Simulation summary

compound, symmetry, case, theory, remark, result
orthorhombic CdFeO3, Pnma, (100) surface, r2SCAN, -, non-dissociative H2 adsorption energy with the r2SCAN functional -0.11 eV
monoclinic Ti9SnO20, C2/m, molybdenum-for-titanium substitution, "r2SCAN, against HSE06's band edges", -, "donor depth below Ec 0.85 eV; deepest defect energy level (above the VBM or below the CBM, whichever is closer) 1.26 eV"
triclinic Zr3SnO8, P-1, -, r2SCAN, -, calculated smallest direct gap 3.87 eV
orthorhombic ZrWSi, Pnma, -, r2SCAN, -, transport spin polarisation Pt (negative for minority spin) 0.00 %; lowest plasma frequency ωp along any direction 2.70 eV; free-carrier plasma frequency along the direction where it is highest 3.59 eV; resistivity × mean free path (ρλ) 21.8 10⁻¹⁶ Ω m²; ρλ along the best axis 17.0 10⁻¹⁶ Ω m²; resistivity–mean free path product along the least favorable axis 28.8 10⁻¹⁶ Ω m²
triclinic Sc4Ti3O12, P-1, "gap: HSE06, wavelength: 589, thickness: 500", "r2SCAN with independent particles and HSE06's gap, at long wavelengths", -, long-wavelength refractive index (IPA) 2.19; independent-particle birefringence Δn in the long-wavelength limit 0.073
monoclinic VS3, P2_1/m, (10-3) surface, r2SCAN+D4, -, surface energy γ 0.23 J/m²
orthorhombic Ca4N2S, Pnma, -, r2SCAN, -, shear elastic modulus 46 GPa; Young modulus 114 GPa
HfFeAs, Pnma, (210) surface, r2SCAN, -, fluorine adsorption energy calculated with the r²SCAN functional -2.125 eV
Sr2YNiPO3, P4/nmm, -, r2SCAN, -, calculated density 4.91 g cm⁻³; energy above the convex hull of competing phases 115 meV atom⁻¹; E_coh per atom 5.53 eV per atom; total DOS at the Fermi energy 0.16 per eV per atom
Li2SnTeO6, P-31c, -, r2SCAN, -, calculated density 4.92 g cm⁻³; energy above the convex hull of competing phases 62 meV atom⁻¹; E_coh per atom 4.26 eV per atom
trigonal Ru16N, P-3m1, spin-paired calculation, r2SCAN, -, calculated Eg 0.00 eV
triclinic RhZr7Ge8O32, P1, -, r2SCAN, the magnetic order is undecided, maximum atomic magnetic moment μ_max 0.55 μ_B; μ_0M_s 0.02 T; energy change from FM to the most stable non-FM ordering 0.0 meV per magnetic atom
monoclinic Sn3WO6, C2/c, carriers: electrons, HSE06, -, smallest principal electron effective mass (HSE06) 0.44 m₀; effective mass m* of electrons along the axis of largest mass from the HSE06 hybrid functional 1.72 m₀; assured electron density-of-states effective mass (HSE06) 0.60 m₀; HSE06 conduction-band complexity factor 1.9; assured HSE06 conduction-band complexity factor 0.9; minimum vertical separation between the two lowest conduction bands near the CBM (HSE06) 0.04 eV
L21 Ni2CuSb, -, -, r2SCAN, -, calculated density 9.67 g cm⁻³; energy above the convex hull of competing phases 67 meV atom⁻¹; E_coh per atom 4.00 eV per atom; total DOS at the Fermi energy 0.47 per eV per atom
orthorhombic CdZn4Te4Se, Imm2, -, an optimally tuned hybrid with spin-orbit coupling, -, calculated Eg 2.20 eV
triclinic Ti7Ta8VC16, P-1, -, r2SCAN, -, compression modulus 293 GPa